Calculated properties

| compound | system | theory | transition-state Ru–O distance (reacting atoms) [Å] | transition-state Ru–C distance (reacting atoms) [Å] |
|---|---|---|---|---|
| clean copper (111) surface | reaction [CHO2]* + Ru(tmm)(CO)3 → [CHO2]Ru(tmm)(CO)2* + CO (Ru(tmm)(CO)3 = tricarbonyl(trimethylenemethane)ruthenium) at a full inhibitor layer of HCOOH (bound by HCOOH → CHO2* + ½ H2; 6.7 per nm²), less one molecule per cell,, slab cell with a surface area of 1.48 nm² | r2SCAN+rVV10 | 2.68 | 2.57 |